Compound  Space group  Case  Theory  Remark  Substitution energy [eV]
tetragonal SrLaRu2Ge2  P4mm, No. 99  substitutional Zn impurity at the Ge site (site 1 of 2), 1/8 substitution  r2SCAN+SOC  doubtful: it includes the strain energy of another functional's geometry  1.43